Crystal	System	Theory	Remark	Result
a-SiO2 with 4.1 surface OH sites per nm²	band of the symmetric C-H stretch of CH3 bonded to C (2 modes per cell) at the reacting site after the step O-H* + Hf(NEtMe)4 → O-Hf(NEtMe)3* + HNEtMe, 1.5 nm² cell	r2SCAN+rVV10	one small patch, and a learned potential made the glass; the product may have lower forms	mean length of the stretching bonds 1.093 Å; Cartesian force constant between the bond's two atoms (along the bond) 29.9 eV/Å²
hydroxylated monoclinic HfO2(001), with 7.6 bridging OH per nm²	band of the Si-O stretch of O bonded to two Hf and Si (mixed with the skeletal bend at Si bonded to three C and O; one mode per cell) at the reacting site after the step O-H* + SiMe3(NMe2) → O-SiMe3* + HNMe2, 1.1 nm² cell	PBEsol	the product may have lower forms	mean length of the stretching bonds 1.682 Å
β-Si3N4(0001) surface terminated with 6.0 NH2 and 6.0 NH per nm²	band of the N-H stretch of weakly hydrogen-bonded NH bonded to two Si (one mode per cell) at the reacting site before the step N-MoF5* + NH3 → N-MoF4(NH2)* + HF (earlier: MoF6 binds at N-H and loses F as HF; one surface proton had also moved), 1.5 nm² cell	rev-vdW-DF2	-	mean length of the stretching bonds 1.034 Å
hydroxylated (0001) surface of α-Al2O3 at a bridging OH coverage of 15.3 nm⁻²	band of the O-H stretch of OH bonded to two Al (the higher in wavenumber of 2 such; 2 modes per cell) at the reacting site before the step O-H* + MoOCl4 → O-MoOCl3* + HCl, 1.4 nm² cell	r2SCAN+rVV10	-	mean length of the stretching bonds 0.957 Å; Cartesian force constant between the bond's two atoms (along the bond) 51.1 eV/Å²
clean Si(001)-(2×1) surface	band of the antisymmetric Si-H stretch of SiH2 bonded to Si (mixed with the Si-H stretch of SiH2 bonded to Ge and Si; one mode per cell) at the reacting site after the step Si2H6(g) → Si2H5* + H* (at the two atoms of one dimer (bare Si and bare Ge)), 2.4 nm² cell	rev-vdW-DF2	the product may have lower forms	mean length of the stretching bonds 1.496 Å
hydroxylated (010) surface of β-Ga2O3 with terminal and bridging OH densities of 5.8 and 5.8 nm⁻² respectively	band of the antisymmetric Ga-O stretch of OH bonded to two Ga (mixed with the skeletal bend at OH bonded to two Ga; Ga-O stretch of OH bonded to Ga; 8 modes per cell), 1.4 nm² cell	rev-vdW-DF2	-	mean length of the stretching bonds 1.904 Å
AlN(10-10) with 1 ML NH2 atop surface Al and 1 ML H atop surface N (one per site)	band of the Al-N stretch of NH bonded to Al and Hf (mixed with the motion of the slab's own bonds; one mode per cell) at the reacting site after the step N-H* + Hf(NEtMe)4 → N-Hf(NEtMe)3* + HNEtMe, 0.9 nm² cell	rev-vdW-DF2	the product may have lower forms	mean length of the stretching bonds 1.831 Å
bare ruthenium (0001) substrate	band of the O-H stretch of OH bonded to three Ru (one mode per cell) at the reacting site after the step H2O → OH* + H* (H2O dissociates at a bond to H), 1.0 nm² cell	PBEsol	the product may have lower forms	mean length of the stretching bonds 0.974 Å
otherwise H-terminated Ge(110)	band of the Ge-H stretch of GeH bonded to three Ge (2 modes per cell) at the reacting site after the step AsH3(g) → AsH2* + H* (at two bonded surface atoms (bare Ge and bare Ge)), 1.4 nm² cell	rev-vdW-DF2	the product may have lower forms	mean length of the stretching bonds 1.560 Å
hydroxylated MgO(111), with 13.1 bridging OH per nm²	band of the Mg-O stretch of OH bonded to three Mg (2 modes per cell) at the reacting site after the step O-H* + MoO2Cl2 → O-MoO2Cl* + HCl, 0.9 nm² cell	rev-vdW-DF2	the product may have lower forms	mean length of the stretching bonds 2.002 Å